Calculated properties

HSE06@PBE gives WMoO₆ (space group #25) (+1.2% isotropic strain within the (001) plane) a calculated lowest direct band-gap energy E_dir of 2.228 eV.